Computed values

Task: estimate the AM05 result for CsRbLiRhBr6 in P3m1 (+3% biaxial strain in the (11-20) plane, other dimensions held).
Answer: energy difference ΔE with respect to the unstrained lattice 3.964 meV/atom and average in-plane stress (tensile positive) 0.609 GPa

Task: estimate the optB88-vdW result for AgIn2 in P63/mmc.
Answer: ΔHf 0.04 eV atom⁻¹

Task: estimate the PBEsol result for PbSn₂Fe₃ in P-6m2.
Answer: compression modulus 98 GPa

Task: estimate the HSE06 result for AuPd₄ in C2/m (remark: doubtful: this method may have relaxed the cell to another structure than the given one).
Answer: electronic density of states near the Fermi level (within about 0.2 eV) 0.952 states/eV per atom

Task: estimate the EAM (force field) result for Ti2WCu6 in P6/mmm.
Answer: second-order elastic constant C44 28.02 GPa, ν (Hill average) 0.328, polycrystalline longitudinal sound velocity 4.640 km s⁻¹, polycrystalline shear wave velocity 2.347 km s⁻¹ and Debye temperature derived from elastic moduli 326.2 K

Task: estimate the rev-vdW-DF2 result for IrTeBr in P3m1.
Answer: effective mass of electrons 0.85 mₑ

Task: estimate the MVS result for TiCuNi₂ in I4/mmm.
Answer: electronic density of states near the Fermi level (within about 0.2 eV) 0.443 states/eV per atom and ⟨vF⟩ 3.983 10⁵ m/s

Task: estimate the r2SCAN result for Zn₄BeS₅ in I-4m2 (+2.4% biaxial strain in the (001) plane).
Answer: lowest zone-centre optic mode frequency (negative when imaginary) 74.45 cm-1, relative permittivity εr (electronic contribution, averaged over directions) 5.335, long-wavelength index of refraction (isotropic average) 2.310 and double refraction (ne − no) -0.026

Q: What does MACE-MPA-0 (machine-learned potential) give for InAl₃AsBi₃ in Amm2?
A: The atomic volume is 32.1 Å3/atom.

Task: estimate the MACE-MPA-0 (machine-learned potential) result for Pd2InGa in P4/mmm.
Answer: Hill shear modulus 23.60 GPa, Hill-averaged Young's modulus 65.98 GPa, second-order elastic constant C11 128.7 GPa, second-order elastic constant C12 104.0 GPa, second-order elastic constant C13 96.21 GPa and second-order elastic constant C33 123.0 GPa

Q: What does HSE06 give for Cd₃PbSeTe₃ in Pmm2?
A: The ΔHf is -0.52 eV atom⁻¹.

Q: What does PET-MAD-S 1.6 (machine-learned potential) give for K₃Rb₃TeS₂Se₃ in R3?
A: The atomic volume is 36.9 Å3/atom.

Task: estimate the r²SCAN+SOC result for Sr₂FrF₅ in I4/mmm.
Answer: effective mass of electrons 0.48 mₑ

Q: What does HSE06 give for AlGa₃AsP₃ in Pmm2?
A: The calculated E_gap is 2.11 eV.

Q: What does PBEsol+D3(BJ) give for GaSrPO in P3m1?
A: The hole effective mass (harmonic mean over directions) is 0.259 mₑ.

Task: estimate the rVV10+SOC result for MgAuCuGa in F-43m.
Answer: atomic volume 16.3 Å3/atom

Task: estimate the SCAN result for Ta4AuC2As in P-6m2.
Answer: ΔHf -0.56 eV atom⁻¹

Task: estimate the DD-r²SCANH result for Zn₃SbI₃ in Pm.
Answer: calculated min. direct gap 2.431 eV

Q: What does r²SCAN+rVV10 give for Cu₂V₃ in I4/mmm (at 4 GPa)?
A: The atomic volume is 12.2 Å3/atom.

Q: What does HSE06 give for Zn₂LaGe₂ in P-3m1?
A: The ΔHf is -0.43 eV atom⁻¹.

Q: What does TPSS give for HfNa₂Rb₂S₄ in C222?
A: The calculated E_gap is 3.14 eV.

Task: estimate the r2SCAN result for Ba₂N₂Br in C2/c (-1.6% uniaxial strain along [100]).
Answer: lowest zone-centre optic mode frequency (negative when imaginary) 59.89 cm-1

Q: What does B1WC give for 2H-silicon carbide (+1.6% uniaxial strain along [1-100], other dimensions held)?
A: The calculated min. direct gap is 4.911 eV.
Measurements on unstrained SiC (3C, F-43m) find a smallest direct gap of 6.0 eV (298 K).

Q: What does r2SCAN give for Sr4As2O in I4mm (remark: without LO-TO splitting)?
A: The highest optical phonon frequency at Γ is 357 cm-1.